{"formula": "calcium- and tin-codoped wurtzite AlN, with 16.7% and 16.7% of cation sites occupied, respectively", "case": "zero external stress, single Al32Ca8Sn8N48 SQS cell, concerted ferroelectric switching via layered hexagonal geometry", "xc": "HSE06 on r2SCAN+rVV10 geometries", "calculated E_gap (at the transition state) [eV]": 2.08}
{"formula": "ZrSiO4 (amorphous)", "case": "reaction Si-O + H2 → Si-H + H-O of one molecule with one Si-O bond, once reacted, for a typical 1.65 Å bond whose attacked Si has 4 O neighbours and whose leaving O has 1 Si and 2 Zr neighbours at 98° and 139° to the bond", "xc": "r2SCAN+rVV10", "remark": "a learned potential made the glass; the attacked bond doesn't fully break", "Bader effective charge of the Si being attacked [e]": 3.12, "q_Bader(leaving O) [e]": -1.42, "Bader charge on the attacking H atom of the molecule [e]": -0.68, "transferred-H Bader charge [e]": 0.65}
{"formula": "a-Ga-Zn-O (cation ratio Ga:Zn = 5:1)", "case": "O atom (bonded to 3 Ga; 3.54 Å from the defect) at an O vacancy with one H 2.1 Å away (charge -1; as H on metal; the missing O was bonded to 3 Ga; the metals nearest to the vacant site are Ga at 1.5 Å, Ga at 1.6 Å, Ga at 2.1 Å, Ga at 3.2 Å and Zn at 3.3 Å)", "xc": "DFT (r2SCAN)", "remark": "not checked against measurements; a learned potential made the glass; metals trap two of the electrons; without the cell's charged background, about 0.2 eV higher per unit of positive charge; with the core hole its sign may differ", "O 1s XPS binding energy shift (initial-state approximation) referenced to the mean of all O sites in the defect-free film [eV]": 0.40, "initial-state oxygen 1s core-electron binding energy minus that of the same atom without the defect [eV]": -0.32}
{"formula": "protonolysis reaction Al(CH3)(OH)2(g) + H2O(g) → Al(OH)3(g) + CH4(g)", "xc": "ωB97M-V//ωB97X-D3(BJ)", "enthalpy of reaction at 298 K [kJ mol⁻¹]": -129.6, "molar Gibbs energy change on reaction at 100 °C and a pressure of 1 bar [kJ mol⁻¹]": -118.4, "molar Gibbs energy change on reaction at 200 °C and a pressure of 1 bar [kJ mol⁻¹]": -115.7, "molar Gibbs energy change on reaction at 300 °C and a pressure of 1 bar [kJ mol⁻¹]": -112.9, "molar Gibbs energy change on reaction at 400 °C and a pressure of 1 bar [kJ mol⁻¹]": -110.1}
{"formula": "amorphous In-Ga-Zn oxide (In:Ga:Zn = 3:2:1)", "case": "Zn atom (with a share of the trapped electrons; neighbours O at 1.96, 2.06 and 2.16 Å; nearest metal Ga at 2.33 Å; 1.83 Å from the defect) at an O vacancy holding one H (charge -1; as H on metal; the missing O was bonded to 1 In, 1 Ga and 2 Zn; nearest metals Ga at 1.8 Å, Zn at 1.8 Å, In at 2.4 Å, Zn at 2.4 Å and Ga at 2.6 Å)", "xc": "LAK on r2SCAN geometries", "remark": "such values missed their lab check; a learned potential made the glass; it may ionize in a larger cell; metals trap two of the electrons, and in HSE06 such forms are almost never as stable as charge +1; the sign means little, as η is near 1", "⁶⁷Zn C_Q [MHz]": -27.2, "quadrupolar asymmetry": 0.94}
{"formula": "amorphous oxide with a metal composition of In:Ga:Zn = 4:1:1", "case": "In atom (neighbours O at 2.14, 2.14, 2.15, 2.19 and 2.22 Å; H at 2.06 Å; nearest metal In at 3.19 Å; 2.06 Å from the defect) at an O vacancy holding one H (charge +1; as H on metal; the missing O was bonded to 3 In; nearest metals In at 2.1 Å, In at 2.2 Å, In at 2.2 Å, In at 3.0 Å and In at 3.5 Å)", "xc": "DFT (r2SCAN)", "remark": "not checked against measurements; a learned potential made the glass; without the cell's charged background, about 0.2 eV higher per unit of positive charge; with the core hole its sign may differ", "In 1s XPS binding energy shift (initial-state approximation) referenced to the mean of all In sites in the defect-free film [eV]": 0.43, "initial-state indium 1s core-electron binding energy minus that of the same atom without the defect [eV]": 0.48}
{"formula": "HfSi2", "sg": "Cmcm", "case": "free-standing 0.92 nm diameter [001] nanowire, 15 atoms per repeat, as Hf5Si10", "xc": "DFT (r2SCAN)", "proportion of bulk bonds up to 3.23 Å long missing from the unrelaxed as-cut structure [%]": 28, "share of atoms with fewer nearest neighbours than in the bulk (ideal cut) [%]": 73}
{"formula": "O_i in a-In-Ga-O (In:Ga = 1:1)", "case": "site hosting a peroxide anion at net defect charge 0, cation–O distances 1.90 Å (Ga), 2.18 and 2.53 Å (both In) for one atom, 2.13 and 2.43 Å (both In) for the other", "xc": "HSE06 (relaxed in HSE06)", "remark": "a learned potential made the glass; not checked against measurements, and a related check on crystals missed; one site in one model; a lower form of another sort isn't counted", "effective correlation energy U [eV]": -0.79}
{"formula": "gallium arsenide", "case": "vacancy–Si defect pair (VAs–SiAs), charge +1, spin 1/2, about Cs symmetry, nucleus: Si with 4 Ga at 2.35 to 2.42 Å, part of the defect, 6.15 Å from the atom with the most spin", "xc": "hybrid DFT (HSE06)", "remark": "this charge is never the stable one; the isotropic part lacks core polarization", "²⁹Si A-tensor principal component of least magnitude [MHz]": 0.84, "²⁹Si hyperfine parameter A_2 (principal values ordered by magnitude) [MHz]": 1.17, "²⁹Si HF tensor principal value A_ii (largest in magnitude) [MHz]": 1.44}
{"formula": "the reaction cyclo[C(CH3)(SiCl)CHCHCHCH]* → (MeCp)* + SiCl* on Si-terminated PtSi(011) (axes b < a < c)", "xc": "harmonic transition-state theory on optB88-vdW//rev-vdW-DF2", "remark": "the same calculation in rev-vdW-DF2 missed its lab check on barriers", "log10 k_b (s⁻¹ per site, unit coverages) at 300 °C": 8.7}
{"formula": "Zn_2 on clean ZrN(100)", "case": "lowest-energy flat-lying configuration", "xc": "r2SCAN+rVV10", "shortest Zn-Zn bond length in the cluster [Å]": 2.88, "d_min to surface N [Å]": 2.19, "net Bader charge of the cluster [e]": -0.73, "net Hirshfeld spin moment of the cluster [Bohr magnetons]": 0.0, "adhesion energy relative to the free cluster frozen in its supported geometry (positive = bound) [eV]": 2.07}
{"formula": "diffusion of the Ti self-interstitial along the (113) twin boundary in C54 TiSi2", "case": "with a the shortest axis and c the longest", "xc": "RPBE", "remark": "not checked against measurements; a path might leave an antisite behind; may depend on the cell's width", "migration barrier in the easiest direction minus the bulk's, plus the segregation energy [eV]": -1.99}
{"formula": "antipolar orthorhombic (Pbca) ZrO2 with Sr on 6.25% of the cation sites and compensating vacancies on 3.12% of the O sites", "case": "clamped to the polar phase's (111) plane at 0% biaxial strain, in its own lowest orientation, one quasi-random Zr30Sr2O62 cell", "xc": "HSE06 on r2SCAN+rVV10 geometries", "remark": "not checked against measurements", "calculated E_gap (counting any defect levels) [eV]": 5.28}
{"formula": "gas-phase reaction Hf(MeCp)2(CH3)2 + Si(O)(OSiH3)2 → Hf(OSi(OSiH3)2(cyclo[C(CH3)CHCHCHCH]))(MeCp)(CH3)2", "case": "second reactant: a molecular model of a silanone, which is an Si=O; surface modeled: silica", "xc": "transition-state theory with Eckart tunneling on PBE0-D3(BJ)//ωB97X-D3(BJ)", "remark": "not checked against measurements; a lower saddle may exist", "log₁₀ of the second-order rate constant (cm³ molecule⁻¹ s⁻¹) in the infinite-pressure limit at 100 °C": -21.3, "log₁₀ of the second-order rate constant (cm³ molecule⁻¹ s⁻¹) in the infinite-pressure limit at 200 °C": -20.6, "log₁₀ of the second-order rate constant (cm³ molecule⁻¹ s⁻¹) in the infinite-pressure limit at 300 °C": -20.1, "log₁₀ of the second-order rate constant (cm³ molecule⁻¹ s⁻¹) in the infinite-pressure limit at 400 °C": -19.7}
{"formula": "aqueous oxidation of the Si-Sb bond of SiH2(OH)-SbH2 (a cluster model of antimony-doped silicon) by H2O2 with HCl", "case": "stepwise oxidation by 1 molar preassociated etchant with 3 added explicit waters", "xc": "LC-ωPBE-D3(BJ)/SMD//B3LYP-D4", "remark": "this method missed its lab check", "Gibbs free energy of the reactant complex relative to the separated reactants at 25 °C [kJ mol⁻¹]": 19.0, "activation free energy ΔG‡ from the isolated reactants to TS1 at 25 °C (H transfer with formation of the Si-O bond) [kJ mol⁻¹]": 66.2, "ΔG(INT) vs. separated reactants (adduct, 25 °C) [kJ mol⁻¹]": 45.1, "ΔG_TS2 relative to the separated reactants, concerted Sb-O formation, Si-Sb and O-O scission and 3 H transfers, 25 °C [kJ mol⁻¹]": 113.6, "Gibbs energy ΔG of the post-reactive complex relative to the reactants at infinite separation (25 °C) [kJ mol⁻¹]": -442.4}
{"formula": "ferroelectric orthorhombic hafnium oxide", "case": "Si–C defect pair (SiHf–CO), charge -1, spin 1/2, on the O site with 4 Hf at a mean 2.18 Å, about C1 symmetry, nucleus: Hf with 6 O at 2.04 to 2.35 Å and 1 C at 2.33 Å, 2.33 Å from the atom with the most spin", "xc": "DD-PBE0 on HSE06 geometries", "remark": "this charge is never the stable one; the electron may be partly the host's own", "atomic spin population (Voronoi partitioning) [electrons]": 0.042}
{"formula": "clean (100) facet of MgO", "case": "ordered monolayer of the alcohol C4H10O (R-OH → RO* + H*, R = butyl, H* on a surface anion)", "xc": "rev-vdW-DF2", "remark": "not checked against measurements; a small difference, which magnifies errors; at one density or more, protons moved, so the layer isn't quite the equation's product", "grafting energy per additional molecule between grafting densities of 3.25 and 3.79 nm⁻² (negative = favourable) [eV]": -0.7, "grafting energy per additional molecule between grafting densities of 3.79 and 4.55 nm⁻² (negative = favourable) [eV]": -1.3}
{"formula": "CdMg3Te4", "sg": "P-43m", "case": "O replacing Te (OTe), chemically ordered alloy", "xc": "r2SCAN+rVV10 with HSE06 band edges", "remark": "may be too deep; a charge may not be stable; such peaks were too low in GaN", "luminescence band maximum for radiative capture of a hole by the defect with charge -1 [eV]": 1.82}
{"formula": "gallium nitride", "case": "vacancy–P defect pair (VN–PN), N↑ − N↓ equivalent to 1 μB at q = +2 and 0 μB at q = +1", "xc": "DFT (r2SCAN)", "remark": "one charge is never the lowest (negative U); one charge would lose its carrier to a band; such barriers missed their lab check, and real ones can be far lower", "classical barrier to hole trapping by the defect in charge state +1, from configuration-coordinate curves [eV]": 0.24}
{"formula": "calcium fluoride", "sg": "Fm-3m", "case": "H–Na defect pair (H(i)–Na(Ca)), lowest-energy configuration for each charge state", "xc": "hybrid DFT (HSE06)", "remark": "not checked against measurements", "change in defect formation energy at -1.5% volumetric strain under hydrostatic deformation, charge state 0 [meV]": 37, "change in defect formation energy at +1.5% volumetric strain under hydrostatic deformation, charge state 0 [meV]": -41, "strain-induced change in formation energy of the defect in charge state 0, most favourable orientation, (001) biaxial strain of -2% [meV]": 25, "strain-induced change in formation energy of the defect in charge state 0, most favourable orientation, (001) biaxial strain of +2% [meV]": -164, "formation energy at -1% strain under [110] uniaxial stress relative to the unstrained crystal, charge state 0, energetically most favourable orientation [meV]": -8, "formation energy at +1% strain under [110] uniaxial stress relative to the unstrained crystal, charge state 0, energetically most favourable orientation [meV]": -46}
{"formula": "La2Si2O7 (amorphous)", "case": "reaction La-O + HBr → La-Br + H-O of one molecule with one La-O bond, reaction at one typical 2.46 Å bond, where the attacked La has 6 O ligands and the departing O binds 1 Si and 2 La at 120° and 132° to that bond", "xc": "PBE0-D3(BJ) on r2SCAN+rVV10 geometries", "remark": "the same calculation in r2SCAN+rVV10 missed its lab check on reaction energies; a learned potential made the glass; other bonds change too; the search is unsure in glasses with a metal; the molecule falls apart with no barrier; includes a lasting rearrangement of the glass", "ΔE_rxn (vs. free molecule + empty glass, negative = favourable) [eV]": 0.09}
{"formula": "hydroxylated anatase TiO2(001), with 4.7 terminal OH per nm²", "case": "surface Ti atom (bonded to 4 O, and to O of the adsorbate; 1.5 Å below the adsorbate-free surface's top heavy atom) beside the adsorbed product of the step OH* + MeOH → OMe* + H2O, coverage 0.78 per nm²", "xc": "PBEsol ΔSCF on r2SCAN+rVV10 geometries", "remark": "the real surface's full reconstruction is left out; the product may have lower forms; less sure for a transition metal in a compound", "titanium 2p3/2 core-electron binding energy shift (ΔCEBE) from the same level in the substrate [eV]": -0.26}
{"formula": "B at the Ru(0001)/bilayer graphene coincidence interface", "case": "one solute in every 0.82 nm², 13:16 surface cells coincident, 13.9° twist, graphene lattice strained by -1% and -1%", "xc": "rev-vdW-DF2", "remark": "not checked against measurements; an idealized interface, with no sites tried inside the graphene", "solute binding energy at the most stable site relative to an interstitial site in bulk Ru, negative if bound [eV]": -0.66}
{"formula": "a shorted capacitor of polar (Pca21) ZrO2 (001) between Mo(110) electrodes", "case": "8 cation planes thick, bcc Mo strained to fit the film, abrupt single-domain model, polarization counted from cubic fluorite, with 1/2 F added for each outermost cation at its top interface, polarized away from the top interface, at the interface that the polarization points toward", "xc": "r2SCAN+rVV10", "remark": "not checked against measurements; the film reconstructed here", "surface density of contacts between the film's O and the electrode's Mo [per nm²]": 12.5, "minimum O(film)–Mo(electrode) interatomic distance d_min [Å]": 2.09, "⟨d⟩ of O(film)–Mo(electrode) contacts [Å]": 2.18, "surface density of contacts between the film's Zr and the electrode's Mo [per nm²]": 27.5, "minimum Zr(film)–Mo(electrode) interatomic distance d_min [Å]": 2.79, "⟨d⟩ of Zr(film)–Mo(electrode) contacts [Å]": 3.22}
{"formula": "AlMo3", "sg": "Pm-3n", "case": "Pd replacing Al (PdAl), Δμ_i ≤ 0 and vacancy E_f ≥ 0 as the only bounds on the rich limits, no limits from other compounds", "xc": "DFT (r2SCAN)", "remark": "not checked against measurements", "Pd impurity formation energy in the Mo-rich limit, referenced to bulk Pd [eV]": 0.44, "Pd impurity formation energy in the Al-rich limit, referenced to bulk Pd [eV]": 1.46}
{"formula": "reaction Ru(dmpd)2* → Ru(CH3C(CH)CHC(CH2)CH3)(dmpd)* + H* on Ru(10-15) precovered with 11.8 H per nm²", "case": "1.69 nm² cell, dmpd: 2,4-dimethylpentadienyl", "xc": "harmonic transition-state theory on RPBE//rev-vdW-DF2", "remark": "an adsorbed state may be short-lived; may be too fast, as any rise to the separated fragments isn't counted; the reactant is unbound in this method, so this means little", "decadic logarithm of the forward rate coefficient in s⁻¹ at 200 °C": 13.0, "decadic logarithm of the forward rate coefficient in s⁻¹ at 300 °C": 13.0, "decadic logarithm of the forward rate coefficient in s⁻¹ at 400 °C": 13.0}
{"formula": "amorphous SiO2 with an OH coverage of 4.1 nm⁻²", "case": "etch step (*O)3Si(OH) + HF(g) + NH3(g) → (*O)2SiF(OH) + *OH + NH3(g) (HF breaking the Si-O back bond, with NH3 as the proton's relay), initial Si site coordination: 4 O at 1.59/1.61/1.64/1.65 Å, A_cell = 1.45 nm²", "xc": "ωB97M-V//r2SCAN+rVV10 with a CCSD(T) cluster correction", "remark": "r2SCAN+rVV10 missed its lab check on barriers; one patch of a glass that a learned potential made; one site of one small amorphous model; the surface is metastable, as it has a lower form", "E_a from the adsorbed state [eV]": 0.79, "E_TS relative to the separated reactants [eV]": -0.76, "E_a,rev (from the adsorbed products) [eV]": 1.32, "overall energy barrier, desorption included (largest energy rise from any state to any later state) [eV]": 0.80}
{"formula": "amorphous In-Ga oxide (In:Ga = 3:1)", "case": "O atom (bonded to 2 In and 2 Ga; 2.95 Å from the defect) at interstitial H (charge -1; as a hydroxyl; nearest metals Ga at 2.3 Å, Ga at 2.4 Å, In at 2.8 Å, In at 3.0 Å and In at 3.1 Å)", "xc": "LAK on r2SCAN geometries", "remark": "such values missed their lab check; a learned potential made the glass; it may ionize in a larger cell; metals trap two of the electrons, and in HSE06 such forms are almost never as stable as charge +1; the sign means little, as η is near 1", "¹⁷O quadrupolar coupling constant C_Q [MHz]": 2.07}
{"formula": "the aqueous cleavage of the Si-O bond of SiF3-OSi(OH)3 (a cluster model of SiO2) by OH⁻", "case": "1 further explicit water, etchant at 1 mol/L, associative path", "xc": "DLPNO-CCSD(T)/CBS//B3LYP-D4 plus ωB97M-V/SMD solvation", "remark": "this method missed its lab check; with so few waters the separated reactants lie too high, so the etchant seems too reactive", "Gibbs energy ΔG of the post-reactive complex relative to the reactants at infinite separation (25 °C) [kJ mol⁻¹]": -103.5}
{"formula": "Mo(110) (clean surface)", "case": "C atom (bonded to 2 H, O and C; one of 4 alike) of intact adsorbed Hf(OEt)4, coverage = 0.65/nm2", "xc": "r2SCAN ΔSCF on r2SCAN+rVV10 geometries", "remark": "not checked against measurements", "core-level C 1s binding-energy shift (relative to C bonded to 2 H, O and C in gaseous Hf(OEt)4, after adding the adsorbate-free surface's work function) [eV]": -1.09, "initial-state part of the C 1s shift (relative to C bonded to 2 H, O and C in gaseous Hf(OEt)4, after adding the adsorbate-free surface's work function) [eV]": 1.23, "final-state (screening) part of the C 1s shift (relative to C bonded to 2 H, O and C in gaseous Hf(OEt)4, after adding the adsorbate-free surface's work function) [eV]": -2.32}
{"formula": "AlN(0001) with 75% of the surface Al atoms terminated by OH and 25% by H2O, after adsorption of 4.0 HCl/nm²", "case": "1.00 nm² slab cell", "xc": "rev-vdW-DF2//r2SCAN+rVV10", "remark": "a rebuilt layer, which a real surface needn't reach; the polar slab has an unscreened field; the starting surface has a lower form", "ΔV_vac relative to the unmodified surface, referenced to the bulk-like potential in the slab interior [eV]": 0.95}
{"formula": "amorphous oxide with a metal composition of In:Ga:Zn = 2:3:1", "case": "H atom (neighbours Ga at 1.61 Å (which has 3 O), In at 2.08 Å (5 O); nearest O at 2.65 and 2.67 Å) at an O vacancy with one H 3.3 Å away (charge 0; as H on metal; the missing O was bonded to 2 In, 1 Ga and 1 Zn; the metals nearest to the vacant site are In at 1.9 Å, In at 2.0 Å, In at 2.6 Å, In at 2.8 Å and Ga at 3.4 Å)", "xc": "LAK on r2SCAN geometries", "remark": "a learned potential made the glass; this form is never the stable one in HSE06", "s-orbital spin population in the atom's PAW sphere [electrons]": 0.002}